Calculated properties

r2SCAN gives Mg3TaN3F (Pm-3m) a volumetric mass density of 6.45 g/cc, a signed distance to the hull of all other phases (positive above) of 94 meV atom⁻¹, a cohesion energy of 5.16 eV/atom and a density of states at the Fermi level of 0.13 per eV per atom.
r2SCAN+rVV10 gives Ba2RuC18H18Cl6 (P-1) a volumetric mass density of 2.62 g/cc, a signed distance to the hull of all other phases (positive above) of 96 meV atom⁻¹ and a cohesion energy of 4.93 eV/atom.
r2SCAN+rVV10 predicts that GaCCl6F (P-1) has a volumetric mass density of 2.27 g/cc, a signed distance to the hull of all other phases (positive above) of 30 meV atom⁻¹ and a cohesion energy of 3.13 eV/atom.
r2SCAN+U predicts that BiNi2Au5O12 (Cm) has a volumetric mass density of 7.19 g/cc and a signed distance to the hull of all other phases (positive above) of 149 meV atom⁻¹.
r2SCAN gives Cs2AgNbTe4 (Fddd) a volumetric mass density of 4.80 g/cc, a signed distance to the hull of all other phases (positive above) of -17 meV atom⁻¹ and a cohesion energy of 3.32 eV/atom.
r2SCAN gives Ba2CuO4 (I4/mmm) a volumetric mass density of 6.42 g/cc, a signed distance to the hull of all other phases (positive above) of 64 meV atom⁻¹, a cohesion energy of 4.68 eV/atom and a density of states at the Fermi level of 0.36 per eV per atom.
r2SCAN+U+rVV10 predicts that CuGaCl4 (P-42c) has a volumetric mass density of 3.20 g/cc and a signed distance to the hull of all other phases (positive above) of -48 meV atom⁻¹.
r2SCAN gives TlI-type silver chloride a volumetric mass density of 5.83 g/cc, a signed distance to the hull of all other phases (positive above) of 30 meV atom⁻¹ and a cohesion energy of 2.70 eV/atom. When AgCl (Fm-3m) is measured, the cohesive energy is 127 kcal/mol (six-coordinate structure). When AgCl (cerargyrite, Fm-3m) is measured, the density is 5.56 g/cm³ (given as specific gravity).